First-principles data

A substitutional In impurity at the Zn site (InZn) in Cu$_{2}$ZnSiS$_{4}$ (space group Pmn2$_{1}$, orthorhombic) (substitution level 1/4) was studied in LDA+U (remark: doubtful), where its total spin moment per cell equals 0.470 μ_B and its largest on-site spin moment equals 0.113 μ_B.

Within r2SCAN, a substitutional Ca impurity at the Mg site (CaMg) in MgLa$_{2}$Cu$_{4}$Si$_{3}$ (space group P$\bar{4}$m2, tetragonal) (substitution level 1/4) is found to have a density of states within about 0.4 eV of the Fermi energy of 0.419 states/eV per atom.